Simulation summary

compound  symmetry  case  observed  functional  remark  result
bare Mo(110)  -  surface Mo atom (bonded to H and 10 Mo, and to Si of the adsorbate; level with the adsorbate-free surface's top heavy atom; one of 2 alike) beside reacted SiH3Cl (split into SiH2 (on Mo), H (on Mo) and Cl (on Mo)), coverage 0.89 per nm²  -  r2SCAN+rVV10  other products may be lower  Mo–H bond length 1.83 angstrom; Mo-Mo bond length (min) 2.64 angstrom; maximum Mo–Mo bond length 3.21 angstrom; Mo–Si bond length to the adsorbate 2.47 angstrom
zinc-blende InP  F-43m  N on P's site next to interstitial H, charge 0, spin 1/2, about C3v symmetry, nucleus: P with 4 In at 2.56 to 2.57 Å, 8.77 Å from the atom with the most spin, mean of 6 alike  -  DFT-HSE06  the isotropic part lacks core polarization  ³¹P principal hyperfine coupling constant (smallest in magnitude) 5.05 MHz; ³¹P principal hyperfine coupling constant (intermediate in magnitude) 5.12 MHz; largest-magnitude principal value of the ³¹P hyperfine tensor 6.64 MHz
SiI₂(a) → SiI(a) + I(a) on Ti₅Si₃(0001)-Si/Ti  -  -  -  r2SCAN+rVV10//rev-vdW-DF2  not checked against measurements; run without spin, with rev-vdW-DF2's change with spin added; the program warned about an electronic state  reaction energy at infinite separation of the adsorbed species -1.01 eV
4H-silicon carbide  -  pair made of a hydrogen interstitial and a vanadium dopant on a silicon site, 4H polytype, charge -2, spin 1, on the quasi-cubic site of Si, about Cs symmetry, nucleus: C with 3 Si at 1.82 to 1.84 Å and 1 V at 2.07 Å, 2.07 Å from the atom with the most spin  -  PBEsol on HSE06 geometries  -  ¹³C Fermi contact term a -10.6 MHz; dipolar ¹³C hyperfine coupling constant T (A∥ = a_iso + 2T) 0.28 MHz; Voronoi atomic spin population ρ 0.002 electrons
AlI₂(ads) → AlI(ads) + I(ads) on Al-terminated D023-ZrAl₃(110)  -  -  -  RPBE//rev-vdW-DF2  -  forward barrier E_a,fwd, referenced to the adsorbed reactant 0.15 eV
β-Si₃N₄(0001) covered with NH₂ (6.0 nm⁻²) and NH (6.0 nm⁻²)  -  gain peak (mostly the scissor of NH2 bonded to Si) in the infrared difference spectrum (after less before, reacting groups only, field normal to the surface, 20 cm-1 line width) of the step N-H* + RuCp2 → N-Ru(C5H5)* + CpH, computational cell 1.5 nm² in area  -  r2SCAN+rVV10  such values missed their lab check in r2SCAN+rVV10; the product may have lower forms  harmonic normal-mode frequency 1505 cm⁻¹
rutile GeO2  P42/mnm  Tc on Ge's site, in its lowest form at each charge  -  DFT-HSE06  the supercell may bias an open shell's anisotropy; not checked against measurements  P_min (q = +1, E_F at VBM), lowest principal value of the elastic dipole tensor P_ij (P > 0 for expansion) 4.5 eV; median eigenvalue of P_ij for q = +1 and E_F = E_v (positive = lattice expansion) 6.9 eV; largest elastic dipole eigenvalue at charge +1, Fermi energy at the valence-band maximum (positive if the lattice expands) 11.7 eV
amorphous gallium zinc oxide with an atomic Ga:Zn ratio of 1:1  -  O atom (bonded to 1 Ga and 2 Zn; to 1 Ga and 3 Zn without the defect; 3.24 Å from the defect) at an O vacancy (charge +2; the missing O was bonded to 2 Ga and 1 Zn; nearest metals Zn at 2.5 Å, Ga at 2.9 Å, Ga at 2.9 Å, Zn at 2.9 Å and Ga at 3.1 Å)  -  DFT-r2SCAN  not checked against measurements; a learned potential made the glass; includes a lasting rearrangement of the glass; without the cell's charged background, about 0.2 eV higher per unit of positive charge; with the core hole its sign may differ  initial-state contribution to the O 1s binding energy shift from the average over O atoms in the defect-free film -0.17 eV; initial-state O 1s core-level binding energy shift relative to the same atom in the defect-free structure 0.11 eV
amorphous In-Ga-Zn-O (In:Ga:Zn = 2:1:3)  -  O atom (bonded to 1 Ga and 3 Zn; 2.92 Å from the defect) at interstitial H (charge +1; as a hydroxyl; nearest metals Ga at 2.5 Å, In at 2.5 Å, Ga at 2.8 Å, Zn at 2.9 Å and In at 2.9 Å)  -  LAK on r2SCAN geometries  such values missed their lab check; a learned potential made the glass  nuclear quadrupole coupling constant C_Q of ¹⁷O -2.63 MHz
all-amorphous HfO₂-on-In₂O₃ stack  -  N on O's site with added H (charge +6; 4.6 Å into the amorphous In2O3 from the interface; nearest its centre are O at 1.5 Å, H at 1.7 Å and N at 1.7 Å) in a stack  -  PBEsol on HSE06 geometries  atoms' shifts narrowly missed their lab check; one small model of the interface; includes a wider rearrangement of the stack; an unsure alignment; atoms move off their sites  defect-induced O 1s BE shift in the initial-state approximation (one atom, 4.0 Å from the defect center) 0.67 eV; defect-induced In 3d BE shift in the initial-state approximation (one atom, 4.1 Å from the defect center) 0.08 eV; defect-induced O 1s BE shift in the initial-state approximation (one atom, 4.1 Å from the defect center) -0.01 eV; defect-induced O 1s BE shift in the initial-state approximation (one atom, 4.2 Å from the defect center) 0.44 eV; defect-induced In 3d BE shift in the initial-state approximation (one atom, 4.3 Å from the defect center) 0.48 eV
gaseous AlMe2Cl  -  name: chlorodimethylaluminium (DMAC)  -  G0W0@ωB97X-D3(BJ)//ωB97X-D3(BJ)  not checked against measurements  BE of occupied level 2 (levels counted from the highest, degeneracies grouped) 11.9 eV; BE of occupied level 3 (levels counted from the highest, degeneracies grouped) 11.9 eV; BE of occupied level 4 (levels counted from the highest, degeneracies grouped) 14.2 eV; BE of occupied level 5 (levels counted from the highest, degeneracies grouped) 14.5 eV; BE of occupied level 6 (levels counted from the highest, degeneracies grouped) 22.3 eV; BE of occupied level 7 (levels counted from the highest, degeneracies grouped) 24.5 eV
HfZrO4  Pc  N on O's site, on the O site with 1 Hf + 2 Zr neighbours at a mean 2.11 Å, net spin 0 μB at charge +3 and 1 μB at charge +2, in a metastable form at charge +2  -  DFT-r2SCAN  it has rearranged away from the named sites; the carrier changes its orbital on the way; one vibration describes it poorly; the host also self-traps holes; from an extrapolated curve; such barriers missed their lab check, and real ones can be far lower  Marcus barrier for valence-band hole capture by the +2 charge state 0.31 eV
zinc blende gallium antimonide  F-43m, No. 216  oxygen dopant on an antimony site, charge +1, C3v symmetry, local vibrational mode: the highest of 3, 2-fold degenerate  -  PBEsol at r2SCAN's lattice  -  harmonic frequency calculated in the 64-atom host supercell with one k-point 357 cm⁻¹
amorphous In-Ga-Zn-O (In:Ga:Zn = 3:2:1)  -  O atom (bonded to 1 Ga and 2 Zn; 3.37 Å from the defect) at an O vacancy (charge +2; the missing O was bonded to 2 In, 1 Ga and 1 Zn; nearest metals In at 2.4 Å, In at 2.5 Å, Ga at 2.6 Å, Zn at 2.9 Å and Zn at 3.0 Å)  -  HSE06 on r2SCAN geometries  such values missed their lab check; a learned potential made the glass  nuclear quadrupole coupling constant C_Q of ¹⁷O 5.33 MHz
2×2 adatom structure of clean Ge(111)  -  reaction Sb(CH3)3(g) → Sb(CH3)2* + CH3* (dissociative adsorption; Sb(CH3)2 goes to the Ge adatom and CH3 to the Ge rest atom) at an adatom and the nearest rest atom (bare Ge and bare Ge), slab model with a 1.66 nm² lateral cell  -  r2SCAN+rVV10  its electronic state is in doubt  TS distance between the Sb and Ge atoms that become bonded 4.79 angstrom; TS distance between the C and Ge atoms that become bonded 2.16 angstrom; TS bond length of the Sb–C bond that is cleaved 2.54 angstrom; minimum possible magnitude of the imaginary frequency at the saddle point 305 cm⁻¹
clean nickel (111) surface  -  ordered monolayer of the thiol C11H22S (R-SH → RS* + ½ H2, R = undec-10-enyl), surface density 3.85 molecules per nm², 1 in each cell  -  rev-vdW-DF2  not checked against measurements  reaction energy per molecule relative to the uncoated surface and gas-phase molecules (negative = favorable) -2.47 eV; monolayer formation energy per unit area from the uncoated surface and the gas (negative if favourable) -9.5 eV/nm²; surface work function prior to functionalisation 5.37 eV
monoclinic hafnium oxide  -  pair made of a zirconium dopant on a hafnium site and a calcium dopant on a hafnium site, charge -1, spin 1/2, about C1 symmetry, nucleus: Hf with 7 O at 2.03 to 2.27 Å, 3.99 Å from the atom with the most spin  -  PBEsol on HSE06 geometries  this charge is never the stable one  Voronoi atomic spin population ρ 0.007 electrons
short-circuited Ru(0001)/wurtzite Al₀.₆₇Sc₀.₃₃N(0001)/Ru(0001) capacitor  -  8 cation planes thick, ordered alloy with zigzag chains of the rarer cation, hcp Ru strained to fit the film, abrupt single-domain model, with 2/3 N added for each outermost cation at its top interface  -  RPBE on r2SCAN+rVV10 geometries  not checked against measurements; such voltages were far off in lab checks, mostly with the wrong sign  built-in voltage V_bi (top minus bottom electron barrier, D = 0) 0.69 V
clean (111) face of In₂O₃ in the bixbyite structure  -  etch step CF3I(g) → CF3 (on 1 O) + I (on 3 In) (CF3I breaking its C-I bond), simulation box with 1.78 nm² in-plane area  -  r2SCAN+rVV10  -  scissile I–C bond length in the transition structure 2.85 angstrom; lower limit on the imaginary-mode frequency ν_i at the saddle point 224 cm⁻¹
Mo5Si3  I4/mcm  W5Si3-type structure  a = 9.59, c = 4.87 Å (D8m)  DFT-PBEsol  -  lattice parameter along the a axis 9.608 angstrom; c-axis lattice parameter 4.872 angstrom
an O vacancy holding two H in amorphous In-Ga oxide (In:Ga = 1:2)  -  -  -  HSE06 (relaxed in HSE06)  a learned potential made the glass; not checked against measurements; only 4 of 8 sites gave a value; a larger cell would probably lower r2SCAN's barrier at some sites  standard deviation σ among sites of the smallest one-hop energy barrier for converting two metal-bonded hydrogen atoms into one metal-bonded hydrogen atom and a hydroxyl at charge 0 0.24 eV; standard deviation across sites of the lowest single-step barrier for H₂ formation from two metal-bound H atoms in charge state 0 0.51 eV
a single Sn adatom on Os(0001)  -  -  -  r2SCAN+rVV10  this method missed its lab check on metal adatoms  adsorption energy relative to the free atom (negative = bound) -4.803 eV
bare Cu(111)  -  surface Cu atom (bonded to 9 Cu, and to O of the adsorbate; 0.1 Å above the adsorbate-free surface's top heavy atom; one of 4 alike) beside intact adsorbed Sn(OMe)4, coverage 1.14 per nm²  -  PBEsol ΔSCF on r2SCAN+rVV10 geometries  its lab check passed, but had no case like this; partly dissociated, with a bond stretched by over 18%  BE(Cu 2p3/2) relative to the Fermi edge with single-line experimental calibration 932.41 eV; ΔBE(Cu 2p3/2) vs. the substrate peak -0.40 eV
reaction Ir(C2H4)2(acac)* → Ir(C2H4)2* + acac* on Ir(211) precovered with 1.6 acac per nm²  -  1.82 nm² cell, acac: acetylacetonate  -  rev-vdW-DF2  this method missed its lab check on clean surfaces' barriers; the layer has a lower arrangement that the search missed; the layer rearranges into a higher form than its reference, and a lower one may exist; the search may have missed a lower arrangement of the layer; DFT didn't follow the whole path  forward barrier E_a,fwd, referenced to the adsorbed reactant 0.26 eV; E_a,app (from the gas-phase reactant) -2.06 eV; transition-state energy relative to that on the clean surface, both referenced to the gas phase 1.10 eV